The reaction [C2F3O2]* + HfCl4 → Cl* + [C2F3O2]HfCl3* at a full inhibitor layer of CF3COOH (bound by CF3COOH → C2O2F3* + ½ H2; 6.1 per nm²), less one molecule per cell, on bare Cu(111) (1.48 nm² cell, gas at 10 Pa) was studied in transition-state theory on rev-vdW-DF2//r²SCAN+rVV10 (remark: not checked against measurements; from a constrained structure, not a true saddle; the product can fall back, so it assumes a further step that takes 1 s; the top may be a constrained point on the way into the layer; with estimated vibrations), where its log10 of the site-normalized net reaction rate in s⁻¹ at 150 °C, with competing channels neglected equals -2.6, its log10 of the site-normalized net reaction rate in s⁻¹ at 250 °C, with competing channels neglected equals -4.4 and its log10 of the site-normalized net reaction rate in s⁻¹ at 350 °C, with competing channels neglected equals -5.6.
Within ωB97M-V//r²SCAN+rVV10, the etch step (*Si)3SiF + H2O(g) + H2O(g) → (*Si)3Si(OH) + HF(g) + H2O(g) (H2O replacing F, with a second H2O as the proton's relay) on Si(111), with one F on each top Si atom (1.15 nm² cell) (remark: not checked against measurements) is found to have a coadsorption energy of the two molecules before reaction (negative = bound) of -0.73 eV, an energy of the separated products relative to the separated reactants of 0.26 eV, a reaction energy to the adsorbed products, referenced to the separated reactants, excluding desorption of -0.61 eV and a total desorption energy of both gaseous products of 0.87 eV.